First-principles data

α-BeI2 [Ibam] was studied in r2SCAN+D3(BJ), where its CBM effective mass equals 0.88 m0.

trigonal S<sub>2</sub>Se<sub>2</sub>SnZr [P3m1] (under biaxial strain of -2.4% in the (0001) plane) was studied in GLLB-SC, where its CBM effective mass equals 0.43 m0.